First-principles data

When Ir at the Zr position (IrZr) in monoclinic zirconium dioxide (P21/c, No. 14) (charge +2, spin 3/2, about C1 symmetry, nucleus: Zr with 7 O at 2.03 to 2.42 Å, 3.4 Å from the atom with the most spin) is calculated with DD-PBE0 on HSE06 geometries (remark: not checked against measurements), the ⁹¹Zr quadrupole coupling constant C_Q is -33.5 MHz. When CH3OH on Si-terminated HfSi(210) (b < c < a setting) is calculated with optB88-vdW//rev-vdW-DF2 (remark: the same calculation in rev-vdW-DF2 missed its lab check), the energy of adsorption (negative = exothermic) is -1.20 eV and the formation energy taking CH4(g), H2O(g) and H2(g) as reference states is -0.04 eV. We ran optB88-vdW//rev-vdW-DF2 on the reaction N2H4* → 2 NH2* on Ir(211) precovered with 1.6 (Cp) per nm² (1.82 nm² cell) (remark: not checked against measurements) and found that its ΔE_rxn (species adsorbed separately) is -2.52 eV. We ran r2SCAN+rVV10 on the band of the C-H stretch of CH bonded to two C and Hf (5 modes per cell) at the reacting site after the step HfCp(NMe2)3 → Hf(C5H5)(NMe2)2* + NMe2* on clean p(2×2)-reconstructed Si(100) surface with asymmetric dimers (lateral cell size 1.2 nm²) (remark: the product may have lower forms) and found that its intensity-weighted mean harmonic frequency is 3158 cm^-1, its anharmonicity-corrected wavenumber (Morse model) is 3022 cm^-1 and its harmonic frequency of the deuterated isotopologue (D replacing H) is 2340 cm^-1.